First-principles data

Within LAK on r²SCAN geometries, an O atom (bonded to 1 In, 1 Ga and 1 Zn; 2.93 Å from the defect) at interstitial H (charge -1; as H on metal; nearest metals In at 1.9 Å, In at 2.0 Å, Zn at 3.3 Å, Zn at 3.3 Å and Ga at 3.3 Å) in am-InGaZnO4 (remark: such values missed their lab check; a learned potential made the glass; usually not the lowest form at this charge) is found to have a ¹⁷O NMR quadrupolar coupling parameter C_Q of 4.85 MHz.